{"formula": "reaction Hf(N(CH3)2)3(NH2)* → Hf(N(CH3)2)2(NH2)* + N(CH3)2* on Hf/N-terminated HfN(100)", "xc": "r²SCAN+rVV10//rev-vdW-DF2", "remark": "the same calculation in rev-vdW-DF2 missed its lab check", "activation energy from the adsorbed reactant [eV]": 1.29}
{"formula": "the gas-phase dissociation CoF(NH2)⁻ → Co(NH2)⁻ + F", "xc": "ωB97M-V//ωB97X-D3(BJ)", "remark": "not checked against measurements", "reaction energy for dissociation at 0 K [eV]": 5.94}
{"formula": "aqueous species VO(H3SiO4)(OH)(H2O)3⁺", "case": "distorted octahedral, singlet, ligand bound by 1 O, protonated at O ×3; ligand, in any protonation state: silicate", "xc": "B3LYP-D4/C-PCM with no outer waters", "length of the O–H bond to the most positive H atom [Å]": 0.973, "ZPE correction [kJ/mol]": 369.8, "CN_V": 6}
{"formula": "CH3CCH* → CH3C* + CH* on Al-terminated Al3Ti(110)", "xc": "RPBE//rev-vdW-DF2", "activation energy from the adsorbed reactant [eV]": 0.92, "energy of the activated complex relative to the reactant in the gas phase [eV]": -0.16}
{"formula": "cleavage of the Ge–Ge bond in the Ge cluster model GeHF2-GeH3 by aqueous HF2⁻", "case": "1 M etchant, 3 more waters treated explicitly, associative channel", "xc": "LC-ωPBE-D3(BJ)/SMD//B3LYP-D4", "remark": "this method missed its lab check", "Gibbs free energy change from the separated reactants to the product complex at 25 °C [kJ/mol]": 2.1}
{"formula": "HfCl4 adsorbed on GaAs(110) with one OH on each top Ga and one H on each top As", "case": "non-dissociative adsorption, θ = 0.74 nm⁻²", "xc": "RPBE-D3//r²SCAN+rVV10", "remark": "not checked against measurements; the surface is metastable, as it has a lower form; at best metastable, as a reacted form is lower in r2SCAN+rVV10", "adsorption energy (negative if bound) [eV]": -1.33}
{"formula": "gaseous TiCl4(PH3)", "case": "name: tetrachloro(phosphine)titanium", "xc": "binary-encounter-Bethe (BEB) theory on Hartree-Fock orbitals with an ωB97M-V threshold", "remark": "not checked against measurements; Hartree-Fock's electronic state may differ from DFT's", "maximum total electron-impact ionization cross section [Å²]": 19.3, "E(σ_max) for electron-impact ionization [eV]": 71}
{"formula": "gas-phase reaction W(CO)5(PF3) → W(CO)5 + PF3", "xc": "a collision-limit estimate on CCSD(T)//PBE0-D3(BJ)", "remark": "not checked against measurements", "log10 of an upper bound on the high-pressure rate constant in s⁻¹ at 200 °C": -2.3, "log10 of an upper bound on the high-pressure rate constant in s⁻¹ at 300 °C": 1.3, "log10 of an upper bound on the high-pressure rate constant in s⁻¹ at 400 °C": 3.7}
{"formula": "aqueous reaction of HCl with NbO(OH)2-NHNbO(OH)2 (a model cluster for the oxidised surface of niobium nitride) that breaks the Nb–N bond", "case": "extra explicit H2O: 3, etchant: 1 mol/L, preassociated, pathway: metal binds incoming ligand first", "xc": "r²SCAN-D4/SMD//B3LYP-D4", "remark": "this method missed its lab check; the change with temperature is unreliable; rough, as its top isn't a saddle; the metal has fewer neighbors than in many solids, so may react far more easily than its film; the metal may hold too few waters; ωB97M-V's barriers on metals are below measured ones; forms with a further bridge, which can be much lower, were left out", "common logarithm of the transition-state theory (TST) rate per bond per second with 1 molar pre-associated etchant at 80 °C": 9.1}
{"formula": "an extra Co atom in fluorosilicate glass (SiOF) with 7% F", "case": "charge +1, mean over cells", "xc": "r2SCAN meta-GGA", "remark": "not checked against measurements; the glass is a bond-switching model", "barrier to diffuse 10 Å from its lowest-energy site [eV]": 0.56}
{"formula": "gaseous MoO(acac)", "case": "name: (acetylacetonato)oxomolybdenum", "xc": "ωB97X-D3(BJ)", "remark": "a ground state's spin is unsure", "ZPVE [eV]": 3.166}
{"formula": "low-density amorphous structure of InGaZnO4 at 4.75 grams per cubic centimetre", "case": "O atom (neighbours Ga at 1.83 Å (which has 3 O), In at 2.06 Å (6 O), In at 2.13 Å (5 O); 2.73 Å from the defect) at an O vacancy holding two H (charge 0; as two H on metals; the missing O was bonded to 1 In, 1 Ga and 1 Zn; nearest metals Ga at 2.0 Å, Zn at 2.2 Å, In at 2.2 Å, Ga at 3.0 Å and Zn at 3.7 Å)", "xc": "LAK ΔSCF on r²SCAN geometries", "remark": "not checked against measurements; a learned potential made the glass", "O 1s XPS binding energy shift vs. the mean over O atoms in the defect-free film [eV]": -0.39}
{"formula": "amorphous mixed oxide of indium, gallium and zinc in the atomic proportions 1:1:4", "case": "O atom (neighbours Ga at 1.81 Å (which has 4 O), Zn at 1.92 Å (4 O), Zn at 1.95 Å (4 O)), no defects, quench #4, broadening = 1 eV, energy calibrated to expt. ZnO peak", "xc": "r²SCAN with a full core hole", "remark": "not checked against measurements; a learned potential made the glass", "σ_peak (O K-edge absorption, 1st of 3 peaks) [Mb]": 1.17, "O K-edge XANES peak height (absolute cross section, 2nd of 3 peaks) [Mb]": 0.57, "σ_peak (O K-edge XAS, peak 3 of 3) [Mb]": 0.40}
{"formula": "freestanding (011)-oriented HfO2 thin film 8 cation layers thick, cut from the ferroelectric orthorhombic Pca2_1 phase", "case": "polar axis along c, 2 O per surface replaced by 2 F each, per 37 Å² cell", "xc": "r²SCAN+rVV10", "remark": "not checked against measurements", "mean bond length of F bound to 1 cation (at the polarization's positive face) [Å]": 1.89, "mean Bader charge of F bound to 1 cation (at the polarization's positive face) [e]": -0.66, "mean d(M–F_2c) at the P⁺ surface [Å]": 2.14, "average q_Bader of F bound to 2 cations (P+ face) [e]": -0.78, "mean d(M–F_3c) at the P⁺ surface [Å]": 2.23, "average q_Bader of F bound to 3 cations (P+ face) [e]": -0.77}
{"formula": "hydroxylated h-La2O3(0001) with 10.0 OH nm⁻²", "case": "surface O atom (bonded to H and 2 La, and to Hf of the adsorbate; donating an H bond to O; 0.1 Å above the adsorbate-free surface's top heavy atom; one of 2 alike) beside the adsorbed product of the step O-H* + HfCl4 → O-HfCl3* + HCl, adsorbate coverage of 0.83 per nm²", "xc": "PBEsol ΔSCF on r²SCAN+rVV10 geometries", "remark": "its lab check passed, but had no case like this; one of several forms of this termination; the surface is metastable, as it has a lower form; the substrate's O line converged slowly; the product may have lower forms; a little less sure, as it converged slowly", "O 1s binding energy shift relative to the substrate peak [eV]": 2.40}
{"formula": "hydroxylated bixbyite In2O3(111), with 3.4 bridging OH per nm²", "case": "band of the bend of OH bonded to three In (the lower in wavenumber of 2 such; one mode per cell) at the reacting site after the step O-H* + MoO2Cl2 → O-MoO2Cl* + HCl, 1.8 nm² cell", "xc": "rev-vdW-DF2", "remark": "not checked against measurements; the product may have lower forms", "integrated IR absorption intensity per cell, polarised along the surface normal [km/mol]": 2.6}
{"formula": "methylated amorphous SiO2 with 2.8 × 10¹⁴ Si-CH3/cm² and 1.4 × 10¹⁴ OH/cm² (SiOCH model)", "case": "reaction O-[C3H9Si]* + MoCl5 → O-MoCl4* + [C3H9Si]Cl at a full inhibitor layer of (dimethylamino)trimethylsilane (bound by SiMe3(NMe2) + H* → SiC3H9* + C2H7N; 0.7 per nm²), supercell area 1.45 nm², p_gas = 10 Pa", "xc": "transition-state theory on HSE06-D3(BJ)//r²SCAN+rVV10", "remark": "not checked against measurements; one patch of a glass that a learned potential made; the slab may have a lower form; with estimated vibrations", "log10 of the net rate per site in s⁻¹ at 250 °C, ignoring competing reactions": -14.2, "log10 of the net rate per site in s⁻¹ at 400 °C, ignoring competing reactions": -11.2, "log10 of the net rate per site in s⁻¹ at 550 °C, ignoring competing reactions": -9.3}
{"formula": "bare CoSi2(111), ending in a Si-Co-Si trilayer", "case": "C atom (in C2CoNO3; bonded to O and Co; one of 2 alike) of reacted Co(CO)3(NO) (split into C2CoNO3 (on Co and Si) and CO (on Co)), coverage 0.91 per nm²", "xc": "RPBE ΔSCF on r²SCAN+rVV10 geometries", "remark": "its lab check passed, but had no case like this; other products may be lower", "C 1s binding energy (referenced to the Fermi level, calibrated to one measured line) [eV]": 286.18}
{"formula": "gas-phase reaction Si(NEt2)(OMe)3 → Si(NHEt)(OMe)3 + C2H4", "xc": "ωB97M(2)//PBE0-D3(BJ)", "remark": "not checked against measurements", "heat of reaction at 298 K (ΔH, negative if exothermic) [kJ/mol]": 75.5}
{"formula": "a free-standing (100) film of 8 cation layers cut from anatase (I41/amd) TiO2", "case": "in-plane lattice relaxed, with areas as cut, bare", "xc": "r²SCAN+rVV10", "remark": "not checked against measurements; the k-mesh can miss a band edge", "average ionization potential of the two surfaces [eV]": 7.38, "depth of the conduction band minimum below the vacuum level, averaged over both faces [eV]": 4.75, "calculated energy gap (counting any surface states) [eV]": 2.63}
{"formula": "an isolated pair of neutral F and Cd atoms", "case": "lowest electronic state found, relative to the separate atoms", "xc": "scalar-relativistic Hartree-Fock", "remark": "not checked against measurements", "interaction potential at an internuclear distance of 1.1 Å [eV]": 43.75, "interaction potential at an internuclear distance of 1.2 Å [eV]": 26.58, "interaction potential at an internuclear distance of 1.3 Å [eV]": 15.39, "interaction potential at an internuclear distance of 1.4 Å [eV]": 8.257, "interaction potential at an internuclear distance of 1.5 Å [eV]": 3.824, "interaction potential at an internuclear distance of 1.6 Å [eV]": 1.159}
{"formula": "amorphous Al2O3 with 7.2 F per nm²", "case": "reaction Al(HCOO)* + 2 F* → Al vacancy + AlF2(HCOO)(g) at a top Al atom (originally bonded to 2 O and 2 F), 1.11 nm² cell", "xc": "RPBE//r²SCAN+rVV10", "remark": "not checked against measurements; one patch of a glass that a learned potential made; the surface is metastable, as it has a lower form", "ΔE_des of the etch product [eV]": 1.67}
{"formula": "one HF molecule on free-standing graphene with a six-atom hole (one ring) whose 6 rim atoms are replaced by O", "xc": "RPBE-D3(0) on r²SCAN+rVV10 geometries", "remark": "r2SCAN+rVV10 missed its lab check on the few such cases measured", "physisorption binding energy Eb (negative for a bound state) [eV]": -0.252}
{"formula": "electron ionization of gaseous ZrCl with loss of a neutral chlorine atom to leave Zr⁺ + 2e⁻", "xc": "r²SCAN-D4//ωB97X-D3(BJ)", "remark": "not checked against measurements; a ground state's spin is unsure; an atom's spin-orbit lowering may be too small", "thermodynamic energy threshold E_thr at 0 K [eV]": 11.45}
{"formula": "beta-Ga2O3", "sg": "C2/m, monoclinic", "case": "Ir substitutional on Ga, Wyckoff position 4i, 6-fold coordinated by O at 2.00 Å on average, chemical potentials chosen to minimize the formation energy, μ_Ir = 0 eV and μ_Ga = -3.08 eV referenced to the elements", "xc": "r²SCAN with HSE06 band edges", "remark": "an unsure finite-size correction; not checked against measurements", "formation energy in the +4 charge state with the Fermi level at the valence band maximum [eV]": -2.52}
{"formula": "gas-phase EI fragmentation pathway GaF2I + e⁻ → GaFI + F⁺ + 2e⁻", "xc": "PBE0-D3(BJ)//ωB97X-D3(BJ)", "remark": "not checked against measurements", "thermodynamic energy threshold E_thr at 0 K [eV]": 22.33}
{"formula": "(0001) face of beta-Si3N4 carrying 6.0 NH2 sites and 6.0 NH sites per nm²", "case": "band of the antisymmetric N-H stretch of NH2 bonded to Hf (one mode per cell) at the reacting site after the step N-HfCl3* + NH3 → N-HfCl2(NH2)* + HCl (earlier: HfCl4 binds at N-H and loses Cl as HCl), cell covering 1.5 square nanometres", "xc": "r²SCAN+rVV10", "remark": "such values missed their lab check in r2SCAN+rVV10; the product may have lower forms", "wave number (harmonic) [cm⁻¹]": 3524, "anharmonic wavenumber ν̃_anh (Morse approximation) [cm⁻¹]": 3365, "harmonic frequency ω of the deuterated analog (D for H) [cm⁻¹]": 2592}
{"formula": "bare (100) face of TiN", "case": "reaction Ru(tmm)(CO)3 → Ru(tmm)(CO)2* + CO* (Ru(tmm)(CO)3 = tricarbonyl(trimethylenemethane)ruthenium), cell footprint 1.16 nm²", "xc": "RPBE//r²SCAN+rVV10", "remark": "r2SCAN+rVV10 missed its lab check on barriers", "energy barrier with respect to the adsorbed state [eV]": 0.93, "ΔETS (vs. separated reactants) [eV]": 1.55}
{"formula": "non-crystalline Ga-Zn oxide of metal composition Ga:Zn = 2:1", "case": "O atom (bonded to 3 Ga and 1 Zn; 2.74 Å from the defect) at interstitial H (charge +1; as a hydroxyl; nearest metals Zn at 2.2 Å, Zn at 2.4 Å, Zn at 2.5 Å, Ga at 2.7 Å and Zn at 2.9 Å)", "xc": "LAK on r²SCAN geometries", "remark": "such values missed their lab check; a learned potential made the glass", "¹⁷O NMR quadrupolar coupling parameter C_Q [MHz]": -1.89}
{"formula": "the gas-phase dissociative electron attachment e⁻ + Ta(NtBu)F2 → Ta(NtBu)F + F⁻", "xc": "r²SCAN-D4//ωB97X-D3(BJ)", "remark": "not checked against measurements", "thermodynamic energy threshold E_thr at 0 K [eV]": 3.46}
{"formula": "polar orthorhombic (Pca21) HfO2 with Mg on 3.12% of the cation sites and compensating vacancies on 1.56% of the O sites", "case": "(111) film at +2% biaxial strain, one quasi-random Hf31MgO63 cell, lowest unconstrained path found for polarization reversal in 32 formula units", "xc": "HSE06 on r²SCAN+rVV10 geometries", "calculated energy gap (at the transition state) [eV]": 5.62}
{"formula": "LaPd2Al3", "sg": "P6/mmm", "case": "r2SCAN structure", "xc": "DFT (PBEsol)", "(ρ₀λ)_a, constant mean free path [×10⁻¹⁶ Ω m²]": 10.7, "(ρ₀λ)_c, constant mean free path [×10⁻¹⁶ Ω m²]": 14.9, "resistivity scaling figure of merit ρλ (constant-λ approximation, from orientation-averaged σ) [×10⁻¹⁶ Ω m²]": 11.8}